{"compound": "shorted FeCAP made of (001)-oriented Pca21 Hf₀.₅Zr₀.₅O₂ and W(110) electrodes", "system": "8 cation planes thick, ordered alloy, bcc W strained to fit the film, abrupt single-domain model, polarization counted from cubic fluorite, polarized from bottom to top, with one added H atom in the bottom electrode, one per 79 Å², neutral cell, planes counted from the interface that the polarization points away from", "method": "r2SCAN+rVV10", "remark": "not checked against measurements", "average cation Bader charge in cation layer 7 [e]": 2.66, "average cation Bader charge in cation layer 8 [e]": 2.28}
{"compound": "surface reaction CH₃Br_ads → CH₃_ads + Br_ads on C54-type TiSi₂(131) terminated by both Si and Ti atoms (axis convention a < b < c)", "method": "RPBE//rev-vdW-DF2", "remark": "not checked against measurements", "energy of reaction with all species adsorbed separately [eV]": -1.59}
{"compound": "clean Si₀.₅Ge₀.₅(100)-p(2×2) surface with buckled dimers", "system": "one impact of a neutral 5 eV H atom, incident along the normal, on a line that passes 0.80 Å from Ge at the top and 1.81 Å from Ge 1.5 Å below the top, slab at 0 K, depths below the host's highest atom, negative above it", "method": "r2SCAN molecular dynamics", "remark": "one trajectory, not a mean", "potential energy gain after 80.1 fs [eV]": 0.17}
{"compound": "SiO₂(101) (α-cristobalite, 4.9 single silanols/nm²)", "system": "band of the N-C stretch of CH2 bonded to C and N (mixed with the N-C stretch of CH3 bonded to N; the higher in wavenumber of 2 such; one mode per cell) at the reacting site after the step O-H* + Hf(NEtMe)4 → O-Hf(NEtMe)3* + HNEtMe, 1.6 nm² cell", "method": "rev-vdW-DF2", "remark": "not checked against measurements; the product may have lower forms", "per-cell infrared absorption intensity for light polarized normal to the surface [km/mol]": 18}
{"compound": "HZO (HfZrO₄)", "space_group": "Pc", "system": "N–Y defect pair (N_O–Y_Zr), an ordered alloy, in its lowest form at each charge", "method": "r2SCAN", "remark": "not checked against measurements", "(+/0) donor level above the valence band [eV]": 1.24, "pressure derivative of the (+1/0) level position above the valence-band maximum [meV/GPa]": -8, "pressure coefficient of the (+1/0) transition level relative to the conduction band, as depth below the CBM [meV/GPa]": 21}
{"compound": "transition state of the gas-phase ligand exchange Ni(Me-amd)2 + SiH2Cl2 → Ni(Me-amd)Cl + SiH2ClN(C(CH3)(NCH3))(CH3)", "system": "singlet path; Me-amd: N,N'-dimethylacetamidinate", "method": "ωB97X-D3(BJ)", "remark": "spin-contaminated", "Ni···N separation in the bond undergoing cleavage [Å]": 1.99, "Ni-N Mayer bond order (breaking bond)": 0.64, "Si···Cl separation in the bond undergoing cleavage [Å]": 2.62, "Si-Cl Mayer bond order (breaking bond)": 0.42, "length of the forming Ni–Cl bond [Å]": 2.36, "Mayer bond order of the forming Ni-Cl bond": 0.50}
{"compound": "theta-aluminum oxide", "system": "vacant Al site (Va_Al), on the Al site with 4 O neighbours at a mean 1.77 Å, net spin 3 μB at charge +2 and 2 μB at charge +1", "method": "HISS + one-dimensional multiphonon theory with HSE06 coupling", "remark": "the same atoms are lower as another defect; the spin is unsure; the repulsion is overstated; such values missed their lab check badly, and real capture can be far faster", "hole trapping cross-section at 300 K, direct multiphonon mechanism, trap charge +1 before capture [cm²]": 5.1e-23}
{"compound": "a Si dangling bond (backed by two Si and one Ge) near the interface of HfO2/SiO2 on Si0.75Ge0.25(001) strained to Si", "system": "0.4 Å into the Si0.75Ge0.25 from interface 1, the upper (001) face of Si0.75Ge0.25 against SiO2, total charge 0, reaction: Si-H + H′2 → Si-H′ + HH′", "method": "RPBE", "remark": "one path at one site in one model; the same calculation in HSE06 missed its lab check", "reaction energy, ΔE [eV]": 0.34}
{"compound": "ZnEt2 adsorbed on fluorinated hexagonal La2O3(0001), with 15.0 F per nm²", "system": "coverage 0.83 per nm², intact", "method": "ωB97M-V//r2SCAN+rVV10", "remark": "not checked against measurements; one of several forms of this termination; the surface is metastable, as it has a lower form", "adsorption energy, defined as E(adsorbate/surface) − E(surface) − E(free adsorbate) [eV]": -0.75}
{"compound": "amorphous indium gallium zinc oxide with an atomic ratio of In:Ga:Zn = 2:3:1", "system": "Ga atom (with a share of the trapped electrons; neighbours O at 1.85, 1.85 and 1.94 Å; nearest metal In at 2.70 Å; 1.68 Å from the defect) at an O vacancy with one H 2.5 Å away (charge -1; as H on metal; the missing O was bonded to 2 In, 1 Ga and 1 Zn; the metals nearest to the vacant site are In at 1.6 Å, Ga at 1.7 Å, Zn at 2.3 Å, In at 2.6 Å and In at 3.5 Å)", "method": "HSE06 on r2SCAN geometries", "remark": "such values missed their lab check; a learned potential made the glass; metals trap two of the electrons, and in HSE06 such forms are almost never as stable as charge +1", "⁷¹Ga QCC (C_Q) [MHz]": 13.3, "asymmetry parameter η of the electric field gradient tensor": 0.11}
{"compound": "HCN* → CN* + H* step on Al-terminated D0₂₃-ZrAl₃(110)", "method": "rev-vdW-DF2", "remark": "not checked against measurements", "energy of reaction with all species adsorbed separately [eV]": 0.35}
{"compound": "pre-reaction complex of the gas-phase protolysis SiH₂FN(CH₃)₂ + HF → SiHF₂N(CH₃)₂ + H₂", "system": "singlet", "method": "ωB97M-V//ωB97X-D3(BJ)", "remark": "not checked against measurements", "enthalpy relative to the separated reactants at 298 K [kJ/mol]": -30.3}
{"compound": "amorphous Al₂SiO₅ network", "system": "reaction Si-O + H2 → Si-H + H-O of one molecule with one Si-O bond, at one 1.57 Å bond picked for a low transition state, with the attacked Si bonded to 4 O, and the leaving O to 1 Si and 1 Al at an angle of 121° to the bond", "method": "rev-vdW-DF2 on r2SCAN+rVV10 geometries", "remark": "not checked against measurements; a learned potential made the glass; the search is unsure in glasses with a metal", "pre-reaction complex (PRC) formation energy from the free gas molecule and the empty glass host [eV]": 0.19}
{"compound": "amorphous indium gallium zinc oxide with an atomic ratio of In:Ga:Zn = 1:3:6", "system": "Ga atom (with a share of the trapped electrons; neighbours O at 1.86, 1.87 and 1.96 Å; nearest metal Zn at 2.46 Å; 1.39 Å from the defect) at an O vacancy (charge 0; the missing O was bonded to 1 Ga and 3 Zn; nearest metals Ga at 1.4 Å, Zn at 1.7 Å, Zn at 1.8 Å, Zn at 2.5 Å and Zn at 3.5 Å)", "method": "r2SCAN", "remark": "not checked against measurements; a learned potential made the glass; with the core hole its sign may differ", "initial-state gallium 1s core-electron binding energy minus its mean value in the film without defects [eV]": -0.24, "defect-induced initial-state shift in the Ga 1s binding energy of the same atom [eV]": -0.03}
{"compound": "molybdenum disilicide (MoSi₂)", "space_group": "I4/mmm", "system": "vacant Mo site (Va_Mo)", "method": "r2SCAN", "remark": "not checked against measurements; a lower path may exist; uses lower magnetic states in which it wasn't relaxed", "migration volume ΔVm along [001] [Å³]": 7.0, "unstable-mode frequency (magnitude) at the saddle point for diffusion along [001] [THz]": 5.2}
{"compound": "amorphous InGaZnO4 (cooled at 3 K/ps)", "system": "O atom (bonded to 1 In, 1 Ga and 2 Zn; 2.93 Å from the defect) at an O vacancy (charge 0; the missing O was bonded to 1 In, 1 Ga and 1 Zn; nearest metals Ga at 1.6 Å, Zn at 1.6 Å, In at 1.9 Å, Ga at 3.5 Å and Ga at 3.6 Å)", "method": "LAK on r2SCAN geometries", "remark": "such values missed their lab check; a learned potential made the glass; the sign means little, as η is near 1", "nuclear quadrupole coupling constant C_Q of ¹⁷O [MHz]": -0.74}
{"compound": "H-terminated Ge(111) (one H per surface Ge atom)", "system": "etch step (*Ge)GeCl3 → *GeCl + GeCl2(g) (GeCl2 leaving; once the site has reacted with 2 HCl), 1.25 nm² cell", "method": "HSE06-D3(BJ)//r2SCAN+rVV10", "remark": "r2SCAN+rVV10 missed its lab check on barriers", "activation energy [eV]": 1.02, "overall barrier height (greatest energy of any state above any preceding one, desorption steps included) [eV]": 1.09}
{"compound": "GaAl3P4", "space_group": "P-43m", "system": "C on Ga's site, an ordered alloy", "method": "DD-RSH-CAM", "remark": "a charge may not be stable; this method missed its lab check", "(+/0) donor level above the valence band [eV]": 1.79, "(+/0) donor level below the conduction band [eV]": 0.67, "(0/−) acceptor level above the valence band [eV]": 1.93, "(0/−) acceptor level below the conduction band [eV]": 0.53}
{"compound": "Si (Fd-3m) with Be on 3.12% of the Si sites (1.5×10²¹ cm⁻³)", "system": "periodic array of neutral dopants, at the undoped r2SCAN lattice, no spin-orbit coupling", "method": "TASK on r2SCAN geometries", "remark": "not checked against measurements; the Fermi level is uncertain", "height of the valence-band maximum (VBM) above the Fermi energy [eV]": 0.728, "Fermi level position below the conduction band minimum [eV]": 1.586}
{"compound": "monoclinic zirconium dioxide", "system": "Cl–Sc defect pair (Cl_O–Sc_Zr), charge +2, at a 3-fold site of O, C1 symmetry", "method": "r2SCAN", "Cl-O bond distance at the defect site [Å]": 1.724, "total spin magnetic moment [μB]": 0}
{"compound": "H interstitial near the amorphous Y₂O₃/amorphous SiO₂ interface", "system": "3.8 Å into the amorphous Y2O3 from interface 1, bonded to 1 O at charge +2, bonded to 3 Y at charge -1", "method": "TASK", "remark": "one site in one model; includes a wider rearrangement of the stack; the H stays a proton, with its electrons on the stack's own atoms; not converged with the cell's size; its depth differs with its charge; the same calculation in HSE06 missed its lab check", "effective correlation energy U (negative for negative-U behavior), charge state 0 [eV]": -3.03}
{"compound": "gaseous SbCl3(PMe3)", "system": "name: trichloro(trimethylphosphine)antimony", "method": "ωB97M-V//ωB97X-D3(BJ)", "proportion of Cl 3p character in the vertically ionised molecular orbital [%]": 66, "proportion of Sb 5s character in the vertically ionised molecular orbital [%]": 20, "proportion of Sb 5p character in the vertically ionised molecular orbital [%]": 12, "RMS radius of the vertically ionized orbital [Å]": 2.4}
{"compound": "O vacancy near the interface of SiO₂ on the polar faces of GaN", "system": "2.8 Å into the amorphous SiO2 from interface 2, the N face, (000-1), of GaN against SiO2, total charge 0, reaction: Si-Si + H2 → Si-H + H-Si", "method": "r2SCAN+rVV10", "remark": "one path at one site in one model; not checked against measurements", "EIS relative to neutral site + H₂(g) [eV]": -0.10, "transition-state energy relative to the isolated neutral site and gas-phase H₂ [eV]": 1.00, "relative energy of the final state (zero: separated neutral site and H₂ gas molecule) [eV]": -1.76}
{"compound": "β-gallium(III) oxide", "space_group": "C2/m", "system": "F–Zn defect pair (F_O–Zn_Ga), charge +1, spin 1/2, on the Ga site with 4 O at a mean 1.84 Å and the O site with 3 Ga at a mean 1.91 Å, about C1 symmetry, nucleus: Ga with 6 O at 1.92 to 2.07 Å, 2.03 Å from the atom with the most spin", "method": "PBEsol on HSE06 geometries", "remark": "the isotropic part lacks core polarization", "A_iso(⁶⁹Ga) [MHz]": -41.5, "axial hyperfine coupling constant b of ⁶⁹Ga (with A∥ = a + 2b) [MHz]": -0.11}
{"compound": "Pca2₁ Hf₀.₅Zr₀.₅O₂ with 12.5% Ce on the cation sites", "system": "clamped to the polar phase's (001) plane at +2% biaxial strain, in its own lowest orientation, one quasi-random Hf14Zr14Ce4O64 cell", "method": "r2SCAN+rVV10", "remark": "not checked against measurements", "total energy difference with respect to the Pca2_1 ferroelectric film [meV per formula unit]": -12.7}
{"compound": "Ir_Ti in Ti(0001) (site depth 2.2 Å)", "method": "rev-vdW-DF2", "remark": "this method missed its lab check on pure metals; magnetic, but relaxed without spin", "substitutional formation energy E_form (Ir supplied by solid iridium, Ti removed to solid titanium) [eV]": -1.38, "segregation energy relative to the equivalent site 4.5 Å below the surface (negative if this site is favored) [eV]": 0.11}
{"compound": "gaseous Ru(OH)3", "system": "name: trihydroxoruthenium", "method": "binary-encounter-Bethe (BEB) theory on G0W0 levels//ωB97X-D3(BJ)", "remark": "not checked against measurements", "peak value of the total electron ionisation cross-section Q_ion [Å²]": 12.5, "electron energy E_max at peak ionization cross section [eV]": 86}
{"compound": "elementary step MoOCl₄* → MoCl₄* + O* on Si-covered Mo(321) with 5.4 preadsorbed Si atoms per nm²", "system": "1.11 nm² cell", "method": "r2SCAN+rVV10//rev-vdW-DF2", "remark": "the same calculation in rev-vdW-DF2 missed its lab check on clean surfaces' barriers; the barrier may be too high, as the path starts above the reactants' lowest state; further bonds break past the saddle", "apparent activation energy relative to the gas-phase reactant [eV]": -4.26}
{"compound": "second transition state in the aqueous oxidation of the Ge-Ge bond of Ge(OH)3-GeH3 (a cluster model of germanium) by H2O2 with HF", "system": "3 further explicit waters, etchant at 1 mol/L, its parts already together, multistep oxidation; at this point: Ge-O forms, O-O breaks and 3 H transfers", "method": "ωB97M-V/SMD//B3LYP-D4", "WBI(Ge–Ge_leaving)": 0.10, "IAO partial charge of the central Ge [e]": 0.97, "net atomic charge of the leaving Ge from IAO population analysis [e]": 0.77, "Ge-O Wiberg bond order (forming bond)": 0.31}
{"compound": "initially bare Cu(111), then modified (added Cl: 6.1 per nm²)", "system": "recoil ejection of CuCl from the surface, kick along the outward normal to the group CuCl as a whole with ligands that it shared with its neighbours, which has 9 Cu-Cu and 2 Cl-Cu bonds to the surface and whose Cu lies 1.86 Å below the highest atom, 0.66 nm² cell at 0 K", "method": "PBEsol on r2SCAN geometries", "remark": "the same calculation in r2SCAN missed its lab check on differences between elements' cohesive energies", "ΔE for removal of neutral CuCl to infinity (all atoms frozen) [eV]": 4.95}
{"compound": "precursor complex in the gas-phase ligand metathesis of TaHI₄ with AlH₃ giving TaH₂I₃ and AlH₂I", "system": "singlet", "method": "PW6B95-D3(BJ)//ωB97X-D3(BJ)", "remark": "not checked against measurements", "enthalpy relative to the separated reactants at 298 K [kJ/mol]": -137.4}
{"compound": "Ru(0001)-(2×2) with 0.25 ML of O in hcp sites", "system": "S atom (bonded to 2 O, and to 2 Ru of the surface) of intact adsorbed SO2, coverage 0.99 per nm²", "method": "r2SCAN ΔSCF on r2SCAN+rVV10 geometries", "remark": "not checked against measurements", "XPS chemical shift of S 2p3/2 vs. S bonded to 2 O in SO₂(g) (adsorbate-free surface work function added) [eV]": -4.66, "sulfur 2p3/2 chemical shift (initial-state part, relative to sulfur bonded to 2 O in SO₂ vapour, after adding the work function of the surface without adsorbates) [eV]": -0.25, "final-state (FS) term of the S 2p3/2 CLS (ref. S bound to 2 O in SO₂ gas, adsorbate-free surface WF added) [eV]": -4.41}